Simulation summary

transition-state theory on optB88-vdW//r2SCAN+rVV10 gives the reaction [C4H9S]* + Ru(EtCp)2 → EtCp* + [C4H9S]Ru(EtCp) (Ru(EtCp)2 = bis(ethylcyclopentadienyl)ruthenium) at a full inhibitor layer of butanethiol (bound by BuSH → C4H9S* + ½ H2; 5.7 per nm²), less one molecule per cell, on Ru(0001) surface covered by a quarter monolayer of oxygen on hcp sites in a (2×2) pattern (1.76 nm² surface unit cell, gas-phase pressure of 10 Pa) (remark: not checked against measurements; an inhibitor lifts off the surface, over an unknown barrier; from a constrained structure, not a true saddle; the final products' energy is unknown; the reference layer relaxed to a lower form; with estimated vibrations) a log10(r_net / s⁻¹) per site at 150 °C, competing reactions neglected of -50.0, a log10(r_net / s⁻¹) per site at 250 °C, competing reactions neglected of -40.5 and a log10(r_net / s⁻¹) per site at 350 °C, competing reactions neglected of -34.0. transition-state theory on HSE06-D3(BJ)//r2SCAN+rVV10 predicts that the reaction Mo(cht)(CO)2* + H2 → MoH(CO)2(cht·H)* on amorphous HfO₂ with 6.7 OH per nm² on which Mo(cht)(CO)₃ has adsorbed as Mo(cht)(CO)₂* with release of CO (1.19 nm² surface unit cell, gas-phase pressure of 10 Pa) (remark: not checked against measurements; a barrierless path may exist; a lower path may exist; one patch of a glass that a learned potential made; the precursor's own reaction is doubtful; the product can fall back, so it assumes a further step that takes 1 s; the reference surface relaxed to a lower form; the saddle may be that of another motion; the surface rearranged as it relaxed) has a log10(r_net / s⁻¹) per site at 150 °C, competing reactions neglected of -14.0, a log10(r_net / s⁻¹) per site at 250 °C, competing reactions neglected of -13.3, a log10(r_net / s⁻¹) per site at 350 °C, competing reactions neglected of -12.9 and a log10(r_net / s⁻¹) per site at 450 °C, competing reactions neglected of -12.6. transition-state theory on r2SCAN+rVV10 predicts that the reaction O-H* + Ru(EtCp)2 → O-Ru(EtCp)* + EtCpH (Ru(EtCp)2 = bis(ethylcyclopentadienyl)ruthenium) at a full inhibitor layer of butylphosphonic acid (bound by BuPO3H2 → PC4H10O3* + H*; 2.8 per nm²) on wurtzite-structure (B4) CoO(0001) with 5.7 bridging OH per nm², standing in for the native oxide of cobalt (1.40 nm² surface unit cell, gas-phase pressure of 10 Pa) (remark: not checked against measurements; an unconfirmed saddle; other bonds change too; the separated products may be too high; with estimated vibrations) has a log10(r_net / s⁻¹) per site at 150 °C, competing reactions neglected of -39.9, a log10(r_net / s⁻¹) per site at 250 °C, competing reactions neglected of -32.5 and a log10(r_net / s⁻¹) per site at 350 °C, competing reactions neglected of -27.4. transition-state theory on r2SCAN+rVV10 gives the reaction Hf(MeCp)2Me(OMe) → Hf(MeCp)2(OMe)* + Me* (Hf(MeCp)2Me(OMe) = methoxo(methyl)bis(methylcyclopentadienyl)hafnium) at a full inhibitor layer of butanethiol (bound by BuSH → C4H9S* + ½ H2; 6.1 per nm²), less one molecule per cell, on clean W(110) surface (1.48 nm² surface unit cell, gas-phase pressure of 10 Pa) (remark: not checked against measurements; from a constrained structure, not a true saddle; the final products' energy is unknown; the reference layer relaxed to a lower form; with estimated vibrations) a log10(r_net / s⁻¹) per site at 150 °C, competing reactions neglected of -66.5, a log10(r_net / s⁻¹) per site at 250 °C, competing reactions neglected of -54.8 and a log10(r_net / s⁻¹) per site at 350 °C, competing reactions neglected of -46.8. transition-state theory on ωB97M-V//r2SCAN+rVV10 gives the reaction Ru(C5H5)* + H2 → RuH(C5H5)* + H* (with that H on an atom that held the fragment) on β-Si3N4(0001) with 6.0 OH and 6.0 NH per nm², carrying the product of O-H* + RuCp2 → O-Ru(C5H5)* + CpH (1.50 nm² surface unit cell, gas-phase pressure of 10 Pa) (remark: not checked against measurements; a higher saddle may lie on the way; an unconfirmed saddle; from a constrained structure, not a true saddle; the product can fall back, so it assumes a further step that takes 1 s; the slab has a lower form) a log10(r_net / s⁻¹) per site at 150 °C, competing reactions neglected of -9.5, a log10(r_net / s⁻¹) per site at 250 °C, competing reactions neglected of -9.8, a log10(r_net / s⁻¹) per site at 350 °C, competing reactions neglected of -10.0 and a log10(r_net / s⁻¹) per site at 450 °C, competing reactions neglected of -10.2. transition-state theory on HSE06-D3(BJ)//r2SCAN+rVV10 gives the reaction Ru(EtCp)2 → RuC14H17* + H* (Ru(EtCp)2 = bis(ethylcyclopentadienyl)ruthenium) at a full inhibitor layer of (dimethylamino)trimethylsilane (bound by SiMe3(NMe2) → SiC3H9* + C2H6N*; 0.7 per nm²) on dried amorphous SiO₂ with 1.4 × 10¹⁴ free OH/cm² and strained, exposed surface Si (1.45 nm² surface unit cell, gas-phase pressure of 10 Pa) (remark: not checked against measurements; an unconfirmed saddle; one patch of a glass that a learned potential made; the product can fall back, so it assumes a further step that takes 1 s; the slab has a lower form; with estimated vibrations) a log10(r_net / s⁻¹) per site at 150 °C, competing reactions neglected of -14.6, a log10(r_net / s⁻¹) per site at 250 °C, competing reactions neglected of -13.6 and a log10(r_net / s⁻¹) per site at 350 °C, competing reactions neglected of -14.0. transition-state theory on rev-vdW-DF2//r2SCAN+rVV10 gives the reaction [CH3O]* + Mo(CO)6 → [CH3O]Mo(CO)5* + CO at a full inhibitor layer of trimethoxy(phenyl)silane (bound by SiPh(OMe)3 → SiC8H11O2* + CH3O*; 1.1 per nm²) on bare TiN(100) slab (1.78 nm² surface unit cell, gas-phase pressure of 10 Pa) (remark: not checked against measurements; an unconfirmed saddle; the separated products may be too high; with estimated vibrations) a log10(r_net / s⁻¹) per site at 150 °C, competing reactions neglected of -12.1, a log10(r_net / s⁻¹) per site at 250 °C, competing reactions neglected of -10.2 and a log10(r_net / s⁻¹) per site at 350 °C, competing reactions neglected of -8.8. transition-state theory on HSE06-D3(BJ)//r2SCAN+rVV10 predicts that the reaction O-H* + MoO2Cl2 → O-MoO2Cl* + HCl at a full inhibitor layer of ethanol (bound by EtOH + OH* → C2H5O* + H2O; 3.4 per nm²) on amorphous MoO3 with 4.1 OH per nm² (a model of molybdenum's native oxide) (1.46 nm² cell, gas at 10 Pa) (remark: not checked against measurements; from a constrained structure, not a true saddle; one patch of a glass that a learned potential made; the separated products may be too high; with estimated vibrations) has a log10(r_net / s⁻¹) per site at 250 °C, competing reactions neglected of -4.8, a log10(r_net / s⁻¹) per site at 400 °C, competing reactions neglected of -4.0 and a log10(r_net / s⁻¹) per site at 550 °C, competing reactions neglected of -3.4. transition-state theory on rev-vdW-DF2//r2SCAN+rVV10 predicts that the reaction Hf(NMe2)4 → C8H23HfN4* + H* (by C-H scission; Hf(NMe2)4 = tetrakis(dimethylamido)hafnium) at a full inhibitor layer of aniline (bound by aniline → C6H6N* + ½ H2; 3.7 per nm²) on bare Cu(110) (1.08 nm² cell, gas at 10 Pa) (remark: not checked against measurements; assumes that the H is carried off; with estimated vibrations) has a log10(r_net / s⁻¹) per site at 150 °C, competing reactions neglected of -14.1, a log10(r_net / s⁻¹) per site at 250 °C, competing reactions neglected of -12.4 and a log10(r_net / s⁻¹) per site at 350 °C, competing reactions neglected of -11.3. transition-state theory on r2SCAN+rVV10 gives the reaction Hf(NMe2)4 → HfC6H18N3* + C2H6N* (Hf(NMe2)4 = tetrakis(dimethylamido)hafnium) at a full inhibitor layer of butanethiol (bound by BuSH → C4H9S* + ½ H2; 5.0 per nm²) on O-precovered Mo(110) (θ = 0.5 ML, threefold hollows, 2×1 structure) (1.82 nm² surface unit cell, gas-phase pressure of 10 Pa) (remark: not checked against measurements; from a constrained structure, not a true saddle; the final products' energy is unknown; the inhibitors move aside, over an unknown barrier; with estimated vibrations) a log10(r_net / s⁻¹) per site at 150 °C, competing reactions neglected of -72.1, a log10(r_net / s⁻¹) per site at 250 °C, competing reactions neglected of -59.8 and a log10(r_net / s⁻¹) per site at 350 °C, competing reactions neglected of -51.4. transition-state theory on r2SCAN+rVV10 gives the reaction O-H* + MoO2Cl2 → O-MoO2Cl* + HCl at a full inhibitor layer of octylphosphonic acid (bound by OctPO3H2 → OctPO3H2*; 4.5 per nm²) on amorphous Al₂O₃ with 7.2×10¹⁴ OH/cm² (1.11 nm² surface unit cell, gas-phase pressure of 10 Pa) (remark: not checked against measurements; an unconfirmed saddle; one patch of a glass that a learned potential made; the reference layer relaxed to a lower form; the slab has a lower form; with estimated vibrations) a log10(r_net / s⁻¹) per site at 250 °C, competing reactions neglected of -19.2, a log10(r_net / s⁻¹) per site at 400 °C, competing reactions neglected of -14.7 and a log10(r_net / s⁻¹) per site at 550 °C, competing reactions neglected of -11.9. transition-state theory on optB88-vdW//r2SCAN+rVV10 gives the reaction N-H* + HfCl4 → N-HfCl3* + HCl on Si(100)-(2×1), with one NH2 and one H on each dimer, and every NH2 on the same side of the row (1.18 nm² cell, gas at 10 Pa) (remark: r2SCAN+rVV10 missed its lab check on sticking probabilities; the adsorbed by-product has given its proton to another atom; with estimated vibrations) a log10(r_net / s⁻¹) per site at 150 °C, competing reactions neglected of -7.0, a log10(r_net / s⁻¹) per site at 250 °C, competing reactions neglected of -2.6, a log10(r_net / s⁻¹) per site at 350 °C, competing reactions neglected of -0.8 and a log10(r_net / s⁻¹) per site at 450 °C, competing reactions neglected of -0.4. transition-state theory on rev-vdW-DF2//r2SCAN+rVV10 predicts that the reaction O-H* + HfCl4 → O-HfCl3* + HCl at a full inhibitor layer of butanethiol (bound by BuSH + OH* → C4H9S* + H2O; 5.5 per nm²), less one molecule per cell, on hydroxylated wurtzite ZnO(0001), with 5.6 bridging OH per nm² (1.44 nm² cell, gas at 10 Pa) (remark: not checked against measurements; from a constrained structure, not a true saddle; other bonds change too; the polar slab has an unscreened field; the top may be a constrained point on the way into the layer; with estimated vibrations) has a log10(r_net / s⁻¹) per site at 150 °C, competing reactions neglected of -3.5, a log10(r_net / s⁻¹) per site at 250 °C, competing reactions neglected of -3.0 and a log10(r_net / s⁻¹) per site at 350 °C, competing reactions neglected of -2.7. transition-state theory on HSE06-D3(BJ)//r2SCAN+rVV10 predicts that the reaction Hf(NMe2)4 → Hf(NMe2)3* + NMe2* (Hf(NMe2)4 = tetrakis(dimethylamido)hafnium) on hydroxylated (0001) surface of hexagonal La₂O₃ with 10.0 OH groups per nm² (1.20 nm² surface unit cell, gas-phase pressure of 10 Pa) (remark: r2SCAN+rVV10 missed its lab check on sticking probabilities; a lower path may exist; includes a rearrangement of the surface; the product can fall back, so it assumes a further step that takes 1 s; the slab has a lower form; the surface has many forms, and lower ones may exist; with estimated vibrations) has a log10(r_net / s⁻¹) per site at 150 °C, competing reactions neglected of -4.0, a log10(r_net / s⁻¹) per site at 250 °C, competing reactions neglected of -3.6, a log10(r_net / s⁻¹) per site at 350 °C, competing reactions neglected of -6.1 and a log10(r_net / s⁻¹) per site at 450 °C, competing reactions neglected of -8.2.